DFT results

ωB97M-V//r²SCAN+rVV10 gives O2 adsorbed on β-Si3N4(10-10) with 4.5 NH2 and 4.5 NH per nm² (coverage 0.76 per nm², intact) (remark: not checked against measurements; at best metastable, as a reacted form is lower in r2SCAN+rVV10) a ΔE_ads (negative means binding) of -0.16 eV.
rev-vdW-DF2 predicts that Al(EtCp) adsorbed on Al-terminated NiAl(100) (remark: this method missed its lab check; an adsorbate's ring lies on the surface, and has nearly left its metal) has a binding energy to the surface (negative if bound) of -2.63 eV and an E_f [reference phases: Al(s), CH₄(g), H₂(g)] of 5.22 eV.
vdW-DF2 gives SiH₃(NiPr₂)(ads) on clean Al(111) (coverage 0.91 per nm², intact) (remark: the same calculation in r2SCAN+rVV10 missed its lab check) a ΔE_ads (negative means binding) of -0.44 eV.
rev-vdW-DF2 predicts that RhCl(CO)₂ adsorbed on Si-terminated RhSi(011) (MnP type, axes b < a < c) carrying 12.6 preadsorbed H per nm² (1.58 nm² cell) (remark: this method missed its lab check on clean surfaces; the layer rearranges into a higher form than its reference, and a lower one may exist; it may split as it lands) has a binding energy to the surface (negative if bound) of -2.40 eV and an adsorption energy difference from the bare surface (positive if weaker) of 1.12 eV.
RPBE-D3//r²SCAN+rVV10 gives Br2 adsorbed on bare monoclinic HfO2(-111) (coverage 0.76 per nm², intact) (remark: not checked against measurements; at best metastable, as a reacted form is lower in r2SCAN+rVV10) a ΔE_ads (negative means binding) of -0.67 eV.
optB88-vdW//rev-vdW-DF2 predicts that RhF₆ on Al/Rh-terminated RhAl(110) with 4.0 preadsorbed C₂H₅ per nm² (1.01 nm² cell) (remark: the same calculation in rev-vdW-DF2 missed its lab check on clean surfaces; the layer rearranges into a higher form than its reference, and a lower one may exist; an adsorbed state may be short-lived; it may split as it lands) has a binding energy to the surface (negative if bound) of -7.18 eV.
RPBE-D3//r²SCAN+rVV10 predicts that CF₂ adsorbate on a fluorinated wz-ZnO(0001) slab with 5.6 bridging F per nm² (coverage 0.92 per nm², intact) (remark: not checked against measurements; the slab has an unscreened polarization field; a bond of the surface opens) has a ΔE_ads (negative means binding) of -1.25 eV.
rev-vdW-DF2 predicts that Ti(NMe2)4 adsorbed on bare θ-TaN(0001), ending in Ta (coverage 1.12 per nm², intact) (remark: the same calculation in r2SCAN+rVV10 missed its lab check; the surface is metastable, as it has a lower form; at best metastable, as a reacted form is lower in r2SCAN+rVV10) has a ΔE_ads (negative means binding) of -3.28 eV.
RPBE//rev-vdW-DF2 predicts that CO* on Si-terminated PtSi(011) (b < a < c) at a preadsorbed Pt coverage of 12.7 nm⁻² (1.58 nm² cell) (remark: the same calculation in rev-vdW-DF2 missed its lab check on clean surfaces; the surface itself rearranges; the layer rearranges into a lower form than its reference; an adsorbed state may be short-lived; the layer has a lower arrangement that the search missed; the layer is metastable) has a binding energy to the surface (negative if bound) of -1.48 eV and an adsorption energy difference from the bare surface (positive if weaker) of -1.13 eV.
rev-vdW-DF2 predicts that CHCF on Ir(100) (remark: this method missed its lab check) has a binding energy to the surface (negative if bound) of -4.43 eV and a formation energy referenced to gas-phase CH₄, HF and H₂ of 1.49 eV.
optB88-vdW//rev-vdW-DF2 predicts that O-precovered Ru(101̄5) (8.9 O per nm²) with adsorbed HCOOH (1.35 nm² cell) (remark: the same calculation in rev-vdW-DF2 missed its lab check on clean surfaces; the search may have missed a lower arrangement of the layer) has a binding energy to the surface (negative if bound) of -1.04 eV.
rev-vdW-DF2//r²SCAN+rVV10 gives NH₂ on GaN(0001) with H bonded to the outermost Ga layer, one free Ga site per four (coverage 0.95 per nm², intact) (remark: not checked against measurements; the slab has an unscreened polarization field; at best metastable, as a reacted form is lower in r2SCAN+rVV10) a ΔE_ads (negative means binding) of -1.74 eV.
r²SCAN+rVV10 predicts that clean In₀.₅Ga₀.₅As(110) with adsorbed N₂H₄ (coverage 0.69 per nm², intact) (remark: this method missed its lab check; the alloy is an ordered stand-in) has a ΔE_ads (negative means binding) of -1.42 eV.
r²SCAN+rVV10//rev-vdW-DF2 gives SiCl4 adsorbed on Ni-terminated δ-Ni2Si(100) (axes b < a < c) precovered with 2.9 CH2CHCH2 per nm² (1.05 nm² cell) (remark: the same calculation in rev-vdW-DF2 missed its lab check on clean surfaces) a binding energy to the surface (negative if bound) of -0.51 eV.
rev-vdW-DF2 predicts that atomic chlorine adsorbed on the Si-terminated (110) surface of Mo₃Si with 3.7 preadsorbed N(CH₃)₂ per nm² (1.35 nm² cell) (remark: this method missed its lab check on clean surfaces; the layer rearranges into a higher form than its reference, and a lower one may exist; the search may have missed a lower arrangement of the layer) has a binding energy to the surface (negative if bound) of -3.41 eV and an adsorption energy difference from the bare surface (positive if weaker) of -0.07 eV.
RPBE//rev-vdW-DF2 gives SiH4 adsorbed on Si-terminated NiSi2(111) precovered with 15.6 Ni per nm² (1.15 nm² cell) (remark: the same calculation in rev-vdW-DF2 missed its lab check on clean surfaces) a binding energy to the surface (negative if bound) of -0.92 eV.